We ran r2SCAN on a Ga atom (neighbours O at 1.83, 1.83 and 1.84 Å; H at 1.57 Å; nearest metal Ga at 2.96 Å; 1.57 Å from the defect) at interstitial H (charge -1; as H on metal; nearest metals Ga at 1.6 Å, Zn at 1.8 Å, Ga at 2.9 Å, Ga at 3.2 Å and In at 3.4 Å) in amorphous InGaZnO_x (In/Ga/Zn molar ratio 3/2/1) (remark: not checked against measurements; a learned potential made the glass; usually not the lowest form at this charge; without the cell's charged background, about 0.2 eV higher per unit of positive charge; with the core hole its sign may differ) and found that its initial-state Ga 1s core-level shift (CLS) from the mean Ga binding energy in the defect-free film is -0.06 eV and its initial-state gallium 1s core-electron binding energy minus that of the same atom without the defect is -0.02 eV. We ran r2SCAN on a Ga atom (bonded to 4 O; to 5 O without the defect; 3.24 Å from the defect) at an O vacancy (charge +2; the missing O was bonded to 3 Ga and 1 Zn; nearest metals Zn at 2.3 Å, Ga at 2.4 Å, Ga at 2.5 Å, Ga at 2.6 Å and Ga at 3.2 Å) in non-crystalline Ga-Zn oxide of metal composition Ga:Zn = 5:1 (remark: not checked against measurements; a learned potential made the glass; includes a lasting rearrangement of the glass; without the cell's charged background, about 0.2 eV higher per unit of positive charge; with the core hole its sign may differ) and found that its initial-state Ga 1s core-level shift (CLS) from the mean Ga binding energy in the defect-free film is 0.24 eV and its initial-state gallium 1s core-electron binding energy minus that of the same atom without the defect is 0.18 eV. When a Ga atom (bonded to 4 O; 2.79 Å from the defect) at interstitial H (charge -1; as H on metal; nearest metals Ga at 1.6 Å, Zn at 1.8 Å, Ga at 2.8 Å, Ga at 2.9 Å and In at 3.1 Å) in amorphous InGaZnO_x (In/Ga/Zn molar ratio 1/4/1) is calculated with r2SCAN (remark: not checked against measurements; a learned potential made the glass; usually not the lowest form at this charge; includes a lasting rearrangement of the glass; without the cell's charged background, about 0.2 eV higher per unit of positive charge; with the core hole its sign may differ), the initial-state Ga 1s core-level shift (CLS) from the mean Ga binding energy in the defect-free film is -0.15 eV and the initial-state gallium 1s core-electron binding energy minus that of the same atom without the defect is 0.05 eV. We ran r2SCAN on a Ga atom (bonded to 4 O; 2.74 Å from the defect) at an O vacancy (charge +2; the missing O was bonded to 4 In; nearest metals In at 2.2 Å, In at 2.4 Å, In at 2.6 Å, Ga at 2.7 Å and In at 2.8 Å) in amorphous InGaZnO_x (In/Ga/Zn molar ratio 2/3/1) (remark: not checked against measurements; a learned potential made the glass; without the cell's charged background, about 0.2 eV higher per unit of positive charge; with the core hole its sign may differ) and found that its initial-state Ga 1s core-level shift (CLS) from the mean Ga binding energy in the defect-free film is 0.39 eV and its initial-state gallium 1s core-electron binding energy minus that of the same atom without the defect is 0.32 eV. When a Ga atom (bonded to 5 O; 3.36 Å from the defect) (the higher in shift of 2 such) at an O vacancy holding one H (charge -1; as H on metal; the missing O was bonded to 2 In and 2 Ga; nearest metals In at 1.8 Å, Ga at 2.0 Å, In at 2.1 Å, Ga at 2.5 Å and Ga at 3.7 Å) in non-crystalline In-Ga oxide of metal composition In:Ga = 1:2 is calculated with r2SCAN (remark: not checked against measurements; a learned potential made the glass; metals trap two of the electrons, and in HSE06 such forms are almost never as stable as charge +1; without the cell's charged background, about 0.2 eV higher per unit of positive charge; with the core hole its sign may differ), the initial-state Ga 1s core-level shift (CLS) from the mean Ga binding energy in the defect-free film is -0.31 eV and the initial-state gallium 1s core-electron binding energy minus that of the same atom without the defect is 0.07 eV. When a Ga atom (bonded to 4 O; 2.52 Å from the defect) at interstitial H (charge +1; as a hydroxyl; nearest metals Ga at 2.3 Å, Ga at 2.3 Å, Ga at 2.5 Å, Ga at 2.5 Å and Ga at 3.1 Å) in a-Ga₂O₃ is calculated with r2SCAN (remark: not checked against measurements; a learned potential made the glass; without the cell's charged background, about 0.2 eV higher per unit of positive charge; with the core hole its sign may differ), the initial-state Ga 1s core-level shift (CLS) from the mean Ga binding energy in the defect-free film is 0.13 eV and the initial-state gallium 1s core-electron binding energy minus that of the same atom without the defect is 0.13 eV. We ran r2SCAN on a Ga atom (bonded to 4 O; 2.77 Å from the defect) at interstitial H (charge -1; as a hydroxyl; nearest metals Zn at 2.3 Å, Zn at 2.5 Å, Zn at 2.6 Å, Zn at 2.6 Å and Ga at 2.8 Å) in non-crystalline Ga-Zn oxide of metal composition Ga:Zn = 1:1 (remark: not checked against measurements; a learned potential made the glass; metals trap two of the electrons; without the cell's charged background, about 0.2 eV higher per unit of positive charge; with the core hole its sign may differ) and found that its initial-state Ga 1s core-level shift (CLS) from the mean Ga binding energy in the defect-free film is 0.14 eV and its initial-state gallium 1s core-electron binding energy minus that of the same atom without the defect is 0.08 eV. When a Ga atom (bonded to 5 O; 2.53 Å from the defect) at an O vacancy (charge 0; the missing O was bonded to 1 In and 2 Ga; nearest metals In at 1.4 Å, Ga at 1.5 Å, Ga at 2.5 Å, In at 3.4 Å and Ga at 3.6 Å) in non-crystalline In-Ga oxide of metal composition In:Ga = 1:5 is calculated with r2SCAN (remark: not checked against measurements; a learned potential made the glass; with the core hole its sign may differ), the initial-state Ga 1s core-level shift (CLS) from the mean Ga binding energy in the defect-free film is 0.48 eV and the initial-state gallium 1s core-electron binding energy minus that of the same atom without the defect is 0.31 eV.